First-principles data

Compound & Method & Remark & Result \\
\hline
P-for-Se substitution in a freestanding 1T-phase PtSe$_2$ monolayer & dielectric-dependent range-separated hybrid r2SCAN & - & preferred charge state when the Fermi level lies at the middle of the band gap 0.00 e; stable charge state, max. 1 e; q$_{min}$ (stable charge states) -1 e \\
Se_W point defect in suspended monolayer 2H-WSe$_2$ & HSE06 & - & preferred charge state when the Fermi level lies at the middle of the band gap 0.00 e; stable charge state, max. 1 e; q$_{min}$ (stable charge states) -1 e \\
free-standing h-BN monolayer with an C adatom & dielectric-dependent range-separated hybrid r2SCAN & - & preferred charge state when the Fermi level lies at the middle of the band gap 0.00 e; stable charge state, max. 1 e; q$_{min}$ (stable charge states) -2 e \\
N_S defect in freestanding single-layer 2H-WS$_2$ at −2% biaxial strain & r2SCAN+rVV10 & - & preferred charge state when the Fermi level lies at the middle of the band gap -1 e \\
F_Te point defect in suspended monolayer 2H-WTe$_2$ & HSE06 & - & preferred charge state when the Fermi level lies at the middle of the band gap 0.00 e; stable charge state, max. 1 e; q$_{min}$ (stable charge states) -1 e \\
Br_S point defect in suspended monolayer 2H-MoS$_2$ & rev-vdW-DF2 & a further charge may be stable & preferred charge state when the Fermi level lies at the middle of the band gap 1 e \\
S_ad on free-standing ML 2H-MoSe$_2$ & rev-vdW-DF2 & - & preferred charge state when the Fermi level lies at the middle of the band gap 0.00 e \\
C adatom on a freestanding InSe monolayer & dielectric-dependent range-separated hybrid r2SCAN & - & preferred charge state when the Fermi level lies at the middle of the band gap 0.00 e; stable charge state, max. 1 e; q$_{min}$ (stable charge states) -1 e \\